{"compound": "Al3 As1 N2", "space_group": "I-4m2", "system": "at the lattice parameters of Ga3N2As", "method": "DFT (LDA)", "density of states within about 0.2 eV of the Fermi energy [states/eV per atom]": 0.135}
{"compound": "barium iron rhodium phosphide (BaFeRhP2)", "space_group": "I-4m2", "system": "under uniaxial strain of -0.5% in the [001] direction", "method": "DFT-PBEsol", "density of states within about 0.2 eV of the Fermi energy [states/eV per atom]": 0.444, "ΔE vs. the undeformed cell [meV per atom]": 0.142, "uniaxial tensile stress (negative in compression) [GPa]": -0.518}
{"compound": "As2 In4 N1 P1", "space_group": "P3m1", "system": "(10-10) biaxial strain, ε = -1.5%", "method": "DFT (LDA)", "density of states within about 0.2 eV of the Fermi energy [states/eV per atom]": 0.089}
{"compound": "Al1 B3 P2 Sb2", "space_group": "Cmm2", "system": "pressurized to 12 GPa", "method": "r2SCAN+SOC", "density of states within about 0.2 eV of the Fermi energy [states/eV per atom]": 0.035}
{"compound": "Ga2 In1 P1 Sb2", "space_group": "P3m1", "system": "at the lattice parameters of InGa2PAs2", "method": "r2SCAN+D3(BJ)", "density of states within about 0.2 eV of the Fermi energy [states/eV per atom]": 0.077}
{"compound": "β-SrSi2", "space_group": "I41/amd", "method": "hybrid DFT (HSE06)", "density of states within about 0.2 eV of the Fermi energy [states/eV per atom]": 0.258}
{"compound": "Rh2GaGe", "space_group": "Fm-3m", "system": "on the lattice of Co2GaGe", "method": "DFT (LDA)", "density of states within about 0.2 eV of the Fermi energy [states/eV per atom]": 0.818, "mean magnitude of the group velocity on the Fermi surface [10⁵ m/s]": 2.982}
{"compound": "Hf1 Mo1 S3 Te1", "space_group": "P3m1", "method": "DFT (r2SCAN)", "density of states within about 0.2 eV of the Fermi energy [states/eV per atom]": 0.186}
{"compound": "Sb3Al2PAs4", "space_group": "R3m", "method": "LAK", "density of states within about 0.2 eV of the Fermi energy [states/eV per atom]": 0.325}
{"compound": "indium gold oxide (InAuO2)", "space_group": "P63/mmc", "method": "DFT-PBEsol", "density of states within about 0.2 eV of the Fermi energy [states/eV per atom]": 0.171}
{"compound": "intermetallic RuIr3", "space_group": "Pm-3m", "method": "WC", "density of states within about 0.2 eV of the Fermi energy [states/eV per atom]": 0.924, "mean magnitude of the group velocity on the Fermi surface [10⁵ m/s]": 6.421}
{"compound": "ordered LaP0.25As0.25Sb0.5", "space_group": "P2/m", "method": "hybrid DFT (HSE06)", "density of states within about 0.2 eV of the Fermi energy [states/eV per atom]": 0.058, "Hill-averaged shear modulus GH [GPa]": 39.31, "Young's modulus (Voigt–Reuss–Hill average) [GPa]": 97.80, "Hill-averaged Poisson ratio": 0.244, "isotropic aggregate VP [km s⁻¹]": 4.417, "polycrystalline transverse sound velocity [km s⁻¹]": 2.570}
{"compound": "intermetallic Ni2Cu2Al", "space_group": "I4/mmm", "system": "(001) biaxial strain, ε = -2%", "method": "hybrid DFT (HSE06)", "remark": "doubtful: it relaxed to a cell whose proportions differ from the given one's by over 8%", "density of states within about 0.2 eV of the Fermi energy [states/eV per atom]": 0.208, "ΔE vs. the undeformed cell [meV per atom]": 3.434, "average in-plane stress (tensile positive) [GPa]": -2.466}
{"compound": "gallium germanide (GaGe)", "space_group": "Cm", "method": "DFT-PBEsol", "density of states within about 0.2 eV of the Fermi energy [states/eV per atom]": 0.241, "mean magnitude of the group velocity on the Fermi surface [10⁵ m/s]": 9.734}
{"compound": "BaPtInSn2", "space_group": "Imm2", "system": "+1.6% biaxial strain in the (001) plane, other dimensions held", "method": "DFT-PBEsol", "density of states within about 0.2 eV of the Fermi energy [states/eV per atom]": 0.422, "ΔE vs. the undeformed cell [meV per atom]": 5.834, "average in-plane stress (tensile positive) [GPa]": 2.110}
{"compound": "intermetallic VRhZn", "space_group": "P4/nmm", "system": "(001) biaxial strain, ε = -2%", "method": "hybrid DFT (HSE06)", "remark": "doubtful: the average over energy may be far from the value at the Fermi level itself, and can even change the other way", "density of states within about 0.2 eV of the Fermi energy [states/eV per atom]": 0.309}
{"compound": "VSTe", "space_group": "P3m1", "method": "DFT (LDA)", "density of states within about 0.2 eV of the Fermi energy [states/eV per atom]": 1.021, "maximum spin magnetic moment on a single atom [μB]": 0.012}
{"compound": "yttrium palladium germanide (Y2Pd2Ge)", "space_group": "Immm", "system": "at the lattice parameters of La2Pd2Ge", "method": "DFT-PBEsol", "density of states within about 0.2 eV of the Fermi energy [states/eV per atom]": 0.629, "Drude plasma energy ħω_p averaged over directions [eV]": 3.369, "direction-averaged ρλ [10⁻¹⁶ Ω m²]": 19.25}
{"compound": "1T-palladium diselenide", "space_group": "P-3m1", "system": "[0001], [1-100] shear strain component = +2.25%", "method": "HISS", "density of states within about 0.2 eV of the Fermi energy [states/eV per atom]": 0.258, "mean magnitude of the group velocity on the Fermi surface [10⁵ m/s]": 4.530, "ΔE vs. the undeformed cell [meV per atom]": 0.719, "shearing stress [GPa]": 0.489}
{"compound": "aluminum germanide (AlGe)", "space_group": "Cm", "method": "optPBE-vdW", "density of states within about 0.2 eV of the Fermi energy [states/eV per atom]": 0.213, "mean magnitude of the group velocity on the Fermi surface [10⁵ m/s]": 10.06}
{"compound": "V2Ir3", "space_group": "I4/mmm", "method": "DFT-PBEsol", "density of states within about 0.2 eV of the Fermi energy [states/eV per atom]": 1.478}
{"compound": "SrLaAg2Si2", "space_group": "P-3m1", "method": "r2SCAN+SOC", "density of states within about 0.2 eV of the Fermi energy [states/eV per atom]": 0.412}
{"compound": "Co1 Ge2 Pd1 Si2", "space_group": "R-3m", "method": "r2SCAN+rVV10", "density of states within about 0.2 eV of the Fermi energy [states/eV per atom]": 0.247}
{"compound": "ordered In0.2Ga0.8Bi", "space_group": "I-4m2", "method": "optB88-vdW", "density of states within about 0.2 eV of the Fermi energy [states/eV per atom]": 0.157}